First-principles data

compound  system  method  remark  result
Si-substituted Pca2₁ ZrO2, 3.12% of cation sites  no applied stress, one quasirandom Zr31SiO64 supercell, single-domain homogeneous reversal by way of the T phase (P4_2/nmc)  HSE06 on r2SCAN+rVV10 geometries  -  computed energy band gap (at the transition state) 5.59 eV
amorphous InGaZnO4  O atom (of a hydroxyl; neighbours Zn at 1.94 Å (which has 4 O), In at 2.09 Å (5 O); H at 0.972 Å; 0.97 Å from the defect) at interstitial H (charge +1; as a hydroxyl; nearest metals In at 2.6 Å, Ga at 2.7 Å, Zn at 2.7 Å, Zn at 2.8 Å and Ga at 3.0 Å)  r2SCAN meta-GGA  not checked against measurements; a learned potential made the glass; without the cell's charged background, about 0.2 eV higher per unit of positive charge; with the core hole its sign may differ  initial-state O 1s binding energy relative to the average for oxygen in the defect-free film 0.32 eV; O 1s BE shift (initial state only, same atom, defective minus pristine) 0.51 eV
Si  N at a substitutional site (NSi), charge state 0, C_3v symmetry  PBEsol at r2SCAN's lattice  -  N–Si separation averaged over 3 neighbours of the defect's nitrogen atom (64-site supercell, single-k-point sampling) 1.862 Å
diffusion of the interstitial O in bulk CsCl-type NiAl  -  GGA-PBEsol  not checked against measurements  activation barrier for migration 0.15 eV